Simulation summary

| Compound | Symmetry | Theory | Remark | Result |
|---|---|---|---|---|
| K3AuI2 | I4/mmm | HSE06 | - | lowest Γ-point phonon frequency excluding acoustic modes (imaginary reported as negative) 22.08 cm⁻¹ |
| Zr-Au-Ag compound Zr4AuAg | P4/mmm | r²SCAN | - | ρ × λ parallel to the c axis 20.23 10⁻¹⁶ Ω m² |
| TeS2 | Fdd2 | HISS | - | calculated minimum direct energy gap 2.822 eV |
| Ba1 Ge1 P2 Se8 | C2/m | PBEsol | - | average first-shell bond length around the Se site 2.261 Å |
| Cs1 O2 Sb1 | C2/c | LAK | - | calculated band gap 2.79 eV |
| Cs2RbWF6 | Fm-3m | r²SCAN | without LO-TO splitting | highest Γ-point phonon frequency 537 cm⁻¹ |
| NbRu3Co2 | P-6m2 | r²SCAN+rVV10 | - | V/N 13.3 Å^3/atom |
| Cs3TaO8 (cesium tantalum oxide) | I-42m | PET-OMAD-S (machine-learned potential) | - | V/N 18.4 Å^3/atom |